Simulation summary

r2SCAN gives intermetallic La3Mg3Ni2Rh [P-62m, hexagonal] a magnetic moment per atom of 0.00 μB per atom. r2SCAN predicts that lithium hexafluoroarsenate (LiAsF6) [R-3, rhombohedral] has a magnetic moment per atom of 0.00 μB per atom.